DFT results

crystal & symmetry & system & method & remark & result & observed \\
\hline
B$_2$S$_3$ & Cmc2$_1$ & +1% axial strain in the [100] direction & r²SCAN+D3(BJ) & - & theoretical energy gap 2.37 eV & unstrained B2S3 (phase not stated): band gap 3.7 eV \\
Cu2C & Fm-3m & - & MS2 & - & E$_f$ 1.01 eV/atom & - \\
SnPbBe2SeTe3 & Pm & - & BEEF-vdW & doubtful: the gap is so narrow that the bands may be inverted & hole effective mass (harmonic mean over directions) 0.290 mₑ & - \\
HfZr$_3$Sn$_2$N$_2$ (hafnium zirconium tin nitride) & P3m1 & - & HISS & - & density of states within about 0.2 eV of the Fermi energy 0.338 states/eV per atom & - \\
Sn2GeSi9 & P3m1 & -1.2% uniaxial strain along [0001] & DFT (r2SCAN) & - & avg. transverse strain ε$_T$ 0.187 % & - \\
GeSi$_2$ & I4$_1$/amd & - & vdW-DF-C09 & - & theoretical minimum direct band gap 0.425 eV & - \\
TaNbN$_2$ (tantalum niobium nitride) & Fmmm & - & r²SCAN+SOC & - & density of states within about 0.4 eV of the Fermi energy 0.615 states/eV per atom & - \\
ZnNbF$_6$ (zinc niobium fluoride) & P312 & at p = 10 GPa & DFT (r2SCAN) & - & volume per atom 11.2 Å³ per atom & - \\